DFT results

- La5Ta2O12 (C2/m, No. 12): r2SCAN N(E) within ~0.4 eV of EF 0.091 states/eV per atom
- Sr3Au2 (R-3, No. 148), substitutional gallium impurity at the gold site (GaAu), 1 in 12: r2SCAN N(E) within ~0.4 eV of EF 0.701 states/eV per atom
- VWMo2Si8 (Cmm2, No. 35): LDA N(E) within ~0.4 eV of EF 0.269 states/eV per atom
- WTiMo2Te8 (P-6m2): rVV10 N(E) within ~0.4 eV of EF 0.312 states/eV per atom
- Ti2Sn (P63/mmc, No. 194): WC N(E) within ~0.4 eV of EF 0.918 states/eV per atom
- NaBa2Ta3O9 (P-3m1, No. 164), substitutional nitrogen impurity at the oxygen site (NO) (4-fold site), 1 in 18: PBEsol N(E) within ~0.4 eV of EF 0.172 states/eV per atom
- CaFeIrP2 (I-4m2, No. 119), substitutional antimony impurity at the phosphorus site (SbP), 1 in 10: r2SCAN+SOC N(E) within ~0.4 eV of EF 0.409 states/eV per atom
- Mg3CuAl3Ge2 (P31m, No. 157), neutral antisite germanium on the magnesium sublattice (GeMg), 27-atom cell: SG4 N(E) within ~0.4 eV of EF 0.275 states/eV per atom
- AgAl (I4mm), neutral Ag vacancy (site 2 of 4), 24-atom cell: mBEEF N(E) within ~0.4 eV of EF 0.348 states/eV per atom
- CaAu2Al (P63/mmc, No. 194), substitutional nickel impurity at the gold site (NiAu), 25% Ni: r2SCAN+rVV10 N(E) within ~0.4 eV of EF 0.462 states/eV per atom
- LaGa3Al (I4mm), neutral Al interstitial, 25-atom cell: HSE06 N(E) within ~0.4 eV of EF 0.364 states/eV per atom
- Sr3Mg3Sn2O (P1, No. 1): PBEsol N(E) within ~0.4 eV of EF 0.293 states/eV per atom, shear modulus (VRH average) 22.76 GPa, Hill Young's modulus EH 56.51 GPa, largest normal-mode wavenumber at the simulation cell's Brillouin-zone center 419.2 cm⁻¹, mixing enthalpy with respect to P-3m1 Sr6Sn2O and P-3m1 Mg6Sn2O -29.18 meV atom⁻¹, νH 0.241
- Sr2Mg3GaSn4 (P-4m2, No. 115): LAK N(E) within ~0.4 eV of EF 0.240 states/eV per atom
- Sr2PtNSb (P4/mmm, No. 123): LDA N(E) within ~0.4 eV of EF 0.310 states/eV per atom
- Ca4SnP (P4/mmm, No. 123), substitutional indium impurity at the tin site (InSn), 1 in 4: r2SCAN+SOC N(E) within ~0.4 eV of EF 0.350 states/eV per atom
- Ca3La5Se8 (R-3m, No. 166): vdW-DF-cx N(E) within ~0.4 eV of EF 0.476 states/eV per atom
- YCoBN (P4/nmm), neutral Co-on-Y antisite, 32-atom cell: HSE06 N(E) within ~0.4 eV of EF 0.162 states/eV per atom, spin polarisation in the vicinity of the Fermi level 28.26 %, M_tot per cell 7.029 μ_B, largest local magnetic moment (spin contribution) 2.223 μ_B
- Rh2PdSn (I4/mmm, No. 139), neutral palladium vacancy (VPd), 32-atom cell: SCAN N(E) within ~0.4 eV of EF 1.012 states/eV per atom
- Zr4Co7Ge6 (Im-3m), Ni substituting for Co (6-fold site), 1 in 14: HISS N(E) within ~0.4 eV of EF 0.335 states/eV per atom
- NiSiP2 (P3m1, No. 156), substitutional tin impurity at the silicon site (SnSi), 25% Sn: HISS N(E) within ~0.4 eV of EF 0.216 states/eV per atom
- Ir (iridium): HSE03 N(E) within ~0.4 eV of EF 0.739 states/eV per atom
- MgTiFe4 (F-43m, No. 216), neutral iron vacancy (VFe), 24-atom cell: r2SCAN (remark: doubtful) N(E) within ~0.4 eV of EF 0.690 states/eV per atom, spin polarisation in the vicinity of the Fermi level -47.63 %, M_tot per cell 28.83 μ_B, largest local magnetic moment (spin contribution) 2.718 μ_B
- Sr3Mg4Y (P4/mmm, No. 123), neutral antisite strontium on the yttrium sublattice (SrY), 32-atom cell: LDA N(E) within ~0.4 eV of EF 0.887 states/eV per atom
- BaSr15 (P4/mmm, No. 123), neutral strontium vacancy (VSr) (site 1 of 7), 32-atom cell: SG4 N(E) within ~0.4 eV of EF 1.416 states/eV per atom